formula, space group, system, functional, remark, result
amorphous InGaZnO4 (a-InGaZnO4), -, "O atom (of a hydroxyl; neighbours Ga at 1.96 Å (which has 5 O), Zn at 2.07 Å (5 O), In at 2.55 Å (5 O); H at 1.000 Å; 1.0 Å from the defect) at interstitial H (charge -1; as a hydroxyl; nearest metals Ga at 2.6 Å, Zn at 2.6 Å, Zn at 2.8 Å, In at 2.9 Å and In at 3.1 Å)", LAK ΔSCF on r2SCAN geometries, "a learned potential made the glass; metals trap two of the electrons, and in HSE06 such forms are almost never as stable as charge +1; without the cell's charged background, about 0.2 eV higher per unit of positive charge", "EB(O 1s) − ⟨EB(O 1s, defect-free film)⟩ 0.63 eV"
quartz (silicon dioxide), "P3221, no. 154", "P_Si–V_O, charge 0, spin 1/2, about C1 symmetry, nucleus: O with 1 Si at 1.62 Å and 1 P at 1.64 Å, 4.11 Å from the atom with the most spin", HSE, -, atomic p spin population ρp (PAW sphere) 0.068 electrons